## U2CuNiP4 [P21/m], 2 + 2 superlattice
GGA-PBEsol results
mean distance from Ni to its 4 nearest neighbours: 2.324 Å
mean distance from Cu to its 4 nearest neighbours: 2.361 Å